Computed values

ordered Ga0.75Al0.25As0.5P0.25Sb0.25 (No. 6) by PET-OMAD-S (machine-learned potential) → K0 63 GPa